With rev-vdW-DF2, we obtain for an ordered monolayer of the carboxylic acid C9H18O2 (R-COOH → RCOO* + H*, R = octyl, H* on a surface anion) on pristine (-111) facet of monoclinic-phase ZrO2 (4.51 molecules per nm², 2 per cell) a number of gauche dihedrals in the tail chains of 0 per cell, an average number of molecule–surface bonds of 1.5 per molecule and an average O(molecule)–Zr(surface) bond distance of 2.22 Å.
With r²SCAN+SOC, we obtain for tetragonal Ag2SrGe2 in I4/mmm (r2SCAN structure) a vF (Fermi-surface average) of 9.09 ×10⁵ m/s.
With HSE06 on r²SCAN geometries, we obtain for an In atom (neighbours O at 2.12, 2.16, 2.20 and 2.27 Å; nearest metal Ga at 3.18 Å; 2.02 Å from the defect) with the most spin in its sphere at an O vacancy (charge +1; the missing O was bonded to 2 In and 1 Ga; nearest metals In at 2.0 Å, In at 2.1 Å, Ga at 2.8 Å, Zn at 3.7 Å and Ga at 3.8 Å) in amorphous In-Ga-Zn-O (In:Ga:Zn = 2:1:1) (remark: not checked against measurements; a learned potential made the glass; this method's Ga and In couplings were 30 to 70% too small in two measured radicals; the isotropic part lacks core polarization; this form is never the stable one in HSE06) an a_iso(¹¹⁵In) of 4285 MHz, an A_min(¹¹⁵In) (hyperfine principal value of smallest magnitude) of 4188 MHz, an intermediate-magnitude principal value of the ¹¹⁵In hyperfine tensor of 4193 MHz and a ¹¹⁵In A-tensor principal value (largest by absolute value) of 4473 MHz.
Calculations on an isolated neutral Kr–Ta atom pair (lowest electronic state found, spin-unrestricted) with scalar-relativistic Hartree-Fock (remark: unlike r2SCAN's) yield a 2M_S at R = 1.3 Å of 3, a 2M_S at R = 1.6 Å of 5, a 2M_S at R = 1.8 Å of 5, a 2M_S at R = 2 Å of 5, a 2M_S at R = 2.6 Å of 5 and a 2M_S at R = 2.8 Å of 5.
With r²SCAN on HSE06 geometries, we obtain for an interstitial carbon atom in monoclinic hafnium oxide (charge +3, spin 1/2, about C1 symmetry, nucleus: O with 1 C at 1.35 Å and 3 Hf at 2.23 to 2.41 Å, 1.35 Å from the atom with the most spin) (remark: this charge is never the stable one; in a test radical the isotropic part was over 25% off the all-electron value) an a_iso(¹⁷O) of -31.1 MHz and an anisotropic part b of the ¹⁷O hyperfine interaction (A∥ = a_iso + 2b) of -16.4 MHz.
With PBEsol on HSE06 geometries, we obtain for interstitial H in rutile TiO2 in P42/mnm (charge 0, spin 1/2, about C1 symmetry, nucleus: O with 3 Ti at 1.88 to 2.02 Å, 2.02 Å from the atom with the most spin) (remark: the sign means little, as η is near 1) a ¹⁷O quadrupole coupling constant of 0.97 MHz.
Calculations on the P21/c monoclinic phase of ZrO2 with N dopants at 3.12% of anion sites and charge-neutralizing O vacancies at 1.56% of sites (clamped to the polar phase's (111) plane at -2% biaxial strain, in its own lowest orientation, Zr32O61N2 cell) with HSE06 on r²SCAN+rVV10 geometries (remark: not checked against measurements; the monoclinic phase is strongly distorted) yield a calculated Eg (counting any defect levels) of 4.64 eV.
With PBEsol, we obtain for YNi2Si2 in I4/mmm (r2SCAN structure) a vF (Fermi-surface average) of 5.19 ×10⁵ m/s.
Calculations on a Zn atom (bonded to 4 O; 3.15 Å from the defect) at an O vacancy holding one H (charge +1; as H on metal; the missing O was bonded to 1 Ga and 2 Zn; nearest metals Ga at 1.7 Å, Zn at 2.0 Å, Ga at 3.0 Å, Zn at 3.1 Å and Ga at 3.7 Å) in a-InGaZnO4 (low density, 5.53 g/cc) with r2SCAN (remark: such values missed their lab check; a learned potential made the glass) yield a ⁶⁷Zn quadrupolar coupling constant C_Q of 33.6 MHz and a quadrupole asymmetry parameter η of 0.67.
Calculations on randomly located oxygen interstitial defects (O_i) in cubic NiSi2 (nickel disilicide) in Fm-3m (2.9 per 100 lattice sites) with PBEsol yield a typical nearest-neighbour O–O separation of 4.38 Å, a typical nearest-neighbor distance from O to Ni of 1.90 Å, a typical nearest-neighbor distance from O to Si of 1.69 Å, a typical nearest-neighbour Ni–Ni separation of 3.72 Å, a typical nearest-neighbor distance from Ni to Si of 2.30 Å and a typical nearest-neighbour Si–Si separation of 2.62 Å.
Calculations on the boron–oxygen complex (B_C–O_C) in 4H-silicon carbide (in its lowest form at each charge) with HSE06 (remark: not checked against measurements) yield an Ω_rel at q = 0 of 6.3 Å3, a slope of the defect formation energy versus biaxial strain in the (001) plane (tensile positive) for charge state 0 of -227 meV/%, a strain sensitivity of the defect formation energy under [100] uniaxial tensile stress, signed minimum over orientations (q = 0) of -130 meV/% and a rate of change of the formation energy with uniaxial-stress tensile strain along [100], q = 0, highest value over orientations of -9 meV/%.
With PBEsol on HSE06 geometries, we obtain for B on C's site next to a vacancy of C in C in Fd-3m (charge 0, spin 1/2, about Cs symmetry, nucleus: C with 4 C at 1.54 to 1.56 Å, 2.44 Å from the atom with the most spin, mean of 2 alike, the lower in isotropic coupling's size of 2 such) (remark: may be spin-contaminated) an isotropic ¹³C hyperfine coupling constant of 19.5 MHz, an anisotropic ¹³C HFC A_aniso (A∥ = A_iso + 2A_aniso) of 3.23 MHz and an integrated spin magnetization in the atom's Voronoi volume of 0.025 electrons.
With ωB97M(2) with measured sublimation enthalpies and rev-vdW-DF2's formation energy of the solid, we obtain for the reaction 3 [Al(N(CH3)2)3]2(g) + Ru(CO)5(g) → RuAl6(s) + 9 HN(CH3)2(g) + 9 CH3NCH2(g) + 5 CO(g) (remark: the same calculation in ωB97M-V missed its lab check) a ΔH(298 K) of reaction of 21.89 eV.
Calculations on SiH3(NMe2) adsorbed on dried amorphous SiO2, with strained, exposed Si and 1.4 free OH per nm² (coverage 0.69 per nm², intact) with r²SCAN+rVV10 (remark: one small patch, and a learned potential made the glass; the surface is metastable, as it has a lower form; at best metastable, as a reacted form is lower in r2SCAN+rVV10) yield a net Bader charge of the adsorbate of 0.06 e and an adsorption-induced vacuum level shift of -0.89 eV.
With HSE06 on r²SCAN+rVV10 geometries, we obtain for a 5-layer stack of BN in Ab Bc Cb Bc Ca stacking (sites lettered from the bottom, anions in capitals) (remark: not checked against measurements) a VB edge position at K relative to E_vac on the upper side of -6.395 eV, a proportion of the valence-band-edge state localised in layer 1 from the bottom of 100 %, a proportion of the valence-band-edge state localised in layer 2 from the bottom of 0.00 %, a proportion of the valence-band-edge state localised in layer 3 from the bottom of 0.00 %, a proportion of the valence-band-edge state localised in layer 4 from the bottom of 0.00 % and a proportion of the valence-band-edge state localised in layer 5 from the bottom of 0.00 %.
Calculations on H2 adsorbed on F-terminated TiN(111) (a full F monolayer on the sites of the next N layer) (0.93 nm² cell) with RPBE//r²SCAN+rVV10 (remark: not checked against measurements) yield an adsorption energy for molecular (undissociated) adsorption, negative if favourable of 0.01 eV.
Calculations on the gas-phase reaction ZnCl(OiPr) → ZnHCl + Me2CO with ωB97M-V//PBE0-D3(BJ) (remark: not checked against measurements) yield a ΔH‡_298K for a single step of 131.0 kJ/mol, a ΔG‡ (298 K, 1 bar), one step of 133 kJ/mol, a ΔG‡ (500 K, 1 bar), one step of 133 kJ/mol and a ΔG‡ (700 K, 1 bar), one step of 133 kJ/mol.
With r²SCAN+rVV10//rev-vdW-DF2, we obtain for SiI3N(C(CH3)(NCH(CH3)2))(CH(CH3)2)* dissociation to I* + SiI2N(C(CH3)(NCH(CH3)2))(CH(CH3)2)* over the nickel-terminated (100) facet of δ-Ni2Si (lattice constants b < a < c) (remark: the same calculation in rev-vdW-DF2 missed its lab check; further bonds break past the saddle) a transition-state energy relative to the gas-phase reactant of -2.06 eV.
With r²SCAN+rVV10 with PBEsol's Born charges and ε∞, we obtain for TiO2 in its rutile form ((110) film clamped to the lattice of RhO2, space group Cmm2, the ideal rutile cell's axes a ≤ b, single domain at 0 K and fixed strain) (remark: this method missed its lab check; the cell is polar, so this may be a frozen ferroelectric's response; undoped rutile TiO2 comes out much too soft) a Tr(ε_static)/3 of 156, an out-of-plane static dielectric constant of 231, an εs along a of 169, a static εr along b of 169 and a static εr along c of 131.
Calculations on an isolated neutral He–Al atom pair (lowest electronic state found, head-on collision, by centre-of-mass energy) with scalar-relativistic MP2 (remark: not checked against measurements) yield an internuclear separation at closest approach for E = 1 eV of 1.723 Å, an internuclear separation at closest approach for E = 3 eV of 1.320 Å, an internuclear separation at closest approach for E = 10 eV of 1.004 Å, an internuclear separation at closest approach for E = 30 eV of 0.764 Å, an internuclear separation at closest approach for E = 100 eV of 0.516 Å and an internuclear separation at closest approach for E = 300 eV of 0.3009 Å.
With RPBE, we obtain for Ru at the Σ3 (111)[1-10] symmetric tilt grain boundary in fcc Rh (one solute atom per 0.75 nm²) (remark: only its sign in r2SCAN was checked against measurements) a Rice-Wang strengthening energy per solute atom (positive = strengthening, negative = embrittling), solute in its most stable site on either fracture surface of -0.07 eV.
Calculations on a substitutional platinum impurity in bcc niobium with r2SCAN (remark: the same calculation in PBEsol missed its lab check) yield an elastic dipole P, with Pij = P δij (positive for expansion of the host) of -5.1 eV.
Calculations on the gas-phase dissociation AlCl3(CO)⁻ → AlCl2(CO)⁻ (as loosely held pieces) + Cl with ωB97M-V//ωB97X-D3(BJ) (remark: not checked against measurements) yield a 0 K dissociation energy of 4.51 eV.
Calculations on the gas-phase dissociative electron attachment e⁻ + In(OMe)2 → In(OMe)⁻ + OCH3 with ωB97M-V//ωB97X-D3(BJ) (remark: not checked against measurements) yield a thermochemical threshold Eth(0 K) of 0.95 eV.
Calculations on tetragonal IrO2 (iridium oxide) in P42/mnm (rutile-type structure, in tension along [100], other stresses relaxed) with PBEsol (remark: not checked against measurements) yield an engineering strain at the peak of the tensile stress–strain curve of 30 %.
Calculations on N(CH3)2 transfer from adsorbed Al(N(CH3)2) to the Mo(321) surface leaving a bare Al adatom with rev-vdW-DF2 yield an Al-N bond length in the transition state (breaking bond) of 2.58 Å, a magnitude of the TS imaginary frequency with the slab atoms held fixed of 168 cm⁻¹, a net Bader charge of the adsorbate at the transition state of 0.12 e and a change in forward activation energy on including zero-point energy of -0.04 eV.
Calculations on O vacancy near the amorphous Al2O3/amorphous InGaZn4O7 interface (2.6 Å into the amorphous InGaZn4O7 from interface 2, total charge 0, reaction: the O vacancy + H2 → 2 H on its cations) with HSE06 + transition-state theory with a kT/h prefactor (remark: one path at one site in one model; not checked against measurements) yield a log10 of the ZPE-corrected reverse rate constant in s⁻¹ at 125 °C of -2.9 and a log10 of the ZPE-corrected reverse rate constant in s⁻¹ at 400 °C of 3.8.
Calculations on ruthenium replacing indium in bixbyite indium oxide in Ia-3 (charge +2, spin 3/2, on the In site with 6 O at a mean 2.18 Å, about S6 symmetry, nucleus: In with 6 O at 2.10 to 2.33 Å, 3.36 Å from the atom with the most spin, mean of 6 alike) with r²SCAN on HSE06 geometries yield an integrated spin magnetization in the atom's Voronoi volume of 0.010 electrons.
With dielectric-dependent r²SCAN hybrid on r²SCAN geometries, we obtain for C on As's site at the Ga core of the Lomer edge dislocation in GaAs in F-43m (Burgers vector 1/2⟨110⟩, line along ⟨110⟩, glide plane (001), core structure: 5/7 ring, one defect per 16.0 Å of line) (remark: the same calculation in r2SCAN missed its lab check in Si; includes the potential of a charged line, which depends on the cell; the crystal between the cell's cores is strongly sheared) a defect–dislocation interaction energy at defect charge q = -1, with attraction counted as positive of 0.43 eV.
With r2SCAN, we obtain for an O atom (bonded to 1 In, 1 Ga and 2 Zn; 3.59 Å from the defect) at an O vacancy (charge +2; the missing O was bonded to 2 In and 1 Zn; nearest metals In at 2.6 Å, In at 2.6 Å, Zn at 2.9 Å, Ga at 3.1 Å and In at 3.5 Å) in amorphous In-Ga-Zn oxide (In:Ga:Zn = 3:1:1) (remark: such values missed their lab check; a learned potential made the glass; includes a lasting rearrangement of the glass; the sign means little, as η is near 1) a ¹⁷O quadrupole coupling constant (C_Q) of -1.81 MHz and a quadrupole asymmetry parameter η of 0.99.
Calculations on an isolated neutral Ar–Sr atom pair (lowest electronic state found, classical scattering by the repulsive part of the potential, by centre-of-mass energy) with scalar-relativistic r²SCAN (remark: not checked against measurements) yield a momentum-transfer cross section at 100 eV of 4.51 Å², a momentum-transfer cross section at 300 eV of 2.55 Å², a momentum-transfer cross section at 1000 eV of 1.21 Å² and a momentum-transfer cross section at 3000 eV of 0.578 Å².
Calculations on the aqueous etch step in which H2O, aided by the H2PO4⁻ ion, breaks the Si-O bond of the SiO2 model cluster Si(OSiH3)(OH)2-OSiH3 (3 further explicit waters, etchant at 1 mol/L, associative path) with ωB97M-V/SMD//B3LYP-D4 (remark: this method missed its lab check; the change with temperature is unreliable) yield a Gibbs free energy of activation ΔG‡ at 80 °C for the greatest climb from the reactants or any previously reached minimum of 72.9 kJ/mol, a base-10 logarithm of the per-bond Eyring rate in s⁻¹ at 80 °C and an etchant concentration of 1 mol L⁻¹ of 2.1, a Gibbs free energy of activation ΔG‡ at 160 °C for the greatest climb from the reactants or any previously reached minimum of 89.3 kJ/mol and a base-10 logarithm of the per-bond Eyring rate in s⁻¹ at 160 °C and an etchant concentration of 1 mol L⁻¹ of 2.2.